TaVW2 [No. 47] by PET-MAD-S 1.6 (machine-learned potential) -> bulk modulus B0 198 GPa
fluorite-type CoSi2 by GGA-PBE -> bulk modulus B0 175 GPa [lab value: CoSi2 (Fm-3m): bulk modulus = 158 GPa (298 K, 660 Å film on Si(100), from fitted C11 and C12, Brillouin scattering)]
HgBe3S4 [No. 156] by GGA-PBE -> bulk modulus B0 76 GPa
ThTiB4 [No. 65] by PET-MAD-S 1.6 (machine-learned potential) -> bulk modulus B0 179 GPa